fcc Rh Σ7 (321)[-111] symmetrical tilt boundary containing B, one solute atom per 0.81 nm²
functional: RPBE
remark: only its sign in r2SCAN was checked against measurements
Rice-Wang ΔW_sep per solute, no solute migration to a better surface site after cleavage (< 0 embrittling): 0.33 eV

interstitial H at the coincidence interface of Al3Sc(111) with Si-terminated 3C-SiC(111), one solute atom per 1.16 nm², matched at 4:13 surface cells, rotated by 13.9°, SiC strained by 4.1% and 4.1%
functional: PBEsol
remark: the same calculation in r2SCAN missed its lab check; an idealized interface, with no sites tried inside the SiC; the conductor would break within itself first; includes a transfer of charge that parted faces wouldn't have
change in ideal work of separation per segregant atom, Rice-Wang thermodynamic model, segregant on the SiC fracture surface (negative if embrittling): -1.37 eV

Σ5 (210)[001] symmetric tilt CSL boundary in L1₂ Al3Sc with Al substituted by Ti, one solute atom per 1.12 nm²
functional: r²SCAN
remark: not checked against measurements
change in ideal work of separation per segregant atom, Rice-Wang thermodynamic model, segregant at its most favourable site on either fracture surface (negative if embrittling): 0.29 eV
change in the Griffith work of interfacial separation due to the solute (most stable site on either fracture surface): 0.04 J m-2
solute segregation energy to the free surface of Al3Sc, substitutional bulk reference, most favourable site on either fracture surface (negative favours segregation): -0.22 eV

chlorine substituted for silicon at the (101) twin boundary in C54-structured TiSi2, one solute atom per 0.80 nm², with a the shortest axis and c the longest
functional: PBEsol
remark: not checked against measurements
Rice-Wang ΔW_sep per solute, no solute migration to a better surface site after cleavage (< 0 embrittling): -3.01 eV

interstitial N at the coincidence interface of B20 CoSi(001) with Ti(0001), one solute atom per 1.15 nm², matched at 6:15 surface cells, rotated by 0°, Ti strained by 3.4% and -0.5%
functional: PBEsol
remark: the same calculation in r2SCAN missed its lab check; an idealized interface, with no sites tried inside the Ti; the partner has distorted; the interface was relaxed in a higher electronic state; the conductor would break within itself first
Δ(2γ_int) per solute atom in the Rice-Wang model, solute on the Ti fracture surface (negative = embrittling): -0.69 eV

H interstitial at the coincidence-site-lattice interface between RuAl(110) and Ti-terminated TiN(111), one solute atom per 1.64 nm², matched at 13:21 surface cells, rotated by 11.3°, TiN strained by 1.7% and -1.2%
functional: PBEsol
remark: the same calculation in r2SCAN missed its lab check; an idealized interface, with no sites tried inside the TiN; the conductor would break within itself first
change in ideal work of separation per segregant atom, Rice-Wang thermodynamic model, segregant on the RuAl fracture surface (negative if embrittling): -0.45 eV

Cl substituting for Co at the coincidence interface of Si-terminated CoSi2(111) with Ti(0001), one solute atom per 0.86 nm², matched at 7:12 surface cells, rotated by 10.9°, Ti strained by -2.2% and -2.2%
functional: r²SCAN
remark: this method missed its lab check; an idealized interface, with no sites tried inside the Ti; the partner has distorted; the fracture surfaces are metastable; a lower, rearranged form isn't counted; the host has moments that may be an artifact; the interface was relaxed in a higher electronic state; the conductor would break within itself first
Δ(2γ_int) per solute atom in the Rice-Wang model, solute on the Ti fracture surface (negative = embrittling): -5.06 eV
change in ideal work of separation per area, solute remaining on the Ti surface: -0.95 J m-2

B at the Σ11 (113)[1-10] symmetric tilt grain boundary in bcc Mo, one solute atom per 0.99 nm²
functional: r²SCAN
remark: only its sign was checked against measurements
change in ideal work of separation per segregant atom, Rice-Wang thermodynamic model, segregant at its most favourable site on either fracture surface (negative if embrittling): 0.80 eV
change in the Griffith work of interfacial separation due to the solute (most stable site on either fracture surface): 0.13 J m-2

Co at the Ru/TiN coincidence phase boundary, (0001) plane of Ru against the Ti-terminated (111) plane of TiN, one solute atom per 1.01 nm², matched at 16:13 surface cells, rotated by 13.9°, TiN strained by 0.3% and 0.3%
functional: r²SCAN
remark: this method missed its lab check; an idealized interface, with no sites tried inside the TiN; the conductor would break within itself first
change in ideal work of separation per segregant atom, Rice-Wang thermodynamic model, segregant on the TiN fracture surface (negative if embrittling): 0.53 eV
change in interfacial work of separation ΔW_sep per area, solute on the TiN side after fracture: 0.08 J m-2

Mn at the Cu/TiN coincidence phase boundary with (111) planes facing each other and Ti-terminated TiN, one solute atom per 0.66 nm², matched at 4:3 surface cells, rotated by 30°, TiN strained by -2.4% and -2.4%
functional: RPBE
remark: the same calculation in r2SCAN missed its lab check; an idealized interface, with no sites tried inside the TiN; the conductor would break within itself first
Δ(2γ_int) per solute atom in the Rice-Wang model, solute on the Cu fracture surface (negative = embrittling): 0.09 eV

Ti impurity at the Σ9 (114)[1-10] symmetric tilt grain boundary in face-centered cubic Cu, one solute atom per 1.08 nm²
functional: RPBE
remark: only its sign in r2SCAN was checked against measurements
change in ideal work of separation per segregant atom, Rice-Wang thermodynamic model, segregant at its most favourable site on either fracture surface (negative if embrittling): 0.20 eV

Cu replacing Co at the coincidence heterointerface of CoSi(001) in the B20 structure and the Ti-terminated (111) face of TiN, one solute atom per 1.15 nm², matched at 6:15 surface cells, rotated by 0°, TiN strained by 1.5% and -2.4%
functional: RPBE
remark: the same calculation in r2SCAN missed its lab check; an idealized interface, with no sites tried inside the TiN; the interface was relaxed in a higher electronic state; the conductor would break within itself first
change in ideal work of separation per segregant atom, Rice-Wang thermodynamic model, segregant on the TiN fracture surface (negative if embrittling): 0.70 eV